PBEsol + Boltzmann transport run on MnP-structured PdSi(010) with 1 C adatom/cell, surface cell area 137 Å² (remark: the same calculation in r2SCAN missed its lab check on pure metals) finished: diffuse scattering fraction 1 - p (0 for specular scattering) = 0.770, dρ/d(1/t) per surface in the thick-film limit, averaged over transport directions = 18.02 μΩ cm nm, surface-scattering contribution to the resistivity–thickness product per surface, thick-film limit, current along [100] = 14.55 μΩ cm nm, surface-scattering contribution to the resistivity–thickness product per surface, thick-film limit, current along [001] = 21.45 μΩ cm nm, diffuse scattering cross-section per defect, σ_diff = 45.6 Å², excess ρ·t over the clean surface for a normalized defect density of 1 nm⁻² = 10.66 μΩ cm nm
HSE06 run on hcp Tl, relaxed using the r2SCAN functional finished: areal ballistic conductance for transport normal to the (0001) plane = 0.799 ×10¹⁵ S/m², areal ballistic conductance for transport normal to the (101̄0) plane = 0.618 ×10¹⁵ S/m², areal ballistic conductance for transport normal to the (112̄0) plane = 0.585 ×10¹⁵ S/m², areal ballistic conductance for transport normal to the (101̄1) plane = 0.670 ×10¹⁵ S/m²